Computed values

| Compound | System | Functional | Remark | Work function of the uncoated surface [eV] |
|---|---|---|---|---|
| bare Ir(111) | ordered monolayer of the thiol C11H22S (R-SH → RS* + ½ H2, R = undec-10-enyl), 4.49 molecules per nm², 2 per cell | rev-vdW-DF2 | not checked against measurements | 5.78 |